Computed values

cubic ScCu₆O₈ (Fm-3m) was studied in r2SCAN+U, where its volume equals 12.6 Å³/atom. Within DFT-r2SCAN, orthorhombic ZnHf₄N₂ (Cmcm) is found to have a volume of 14.8 Å³/atom.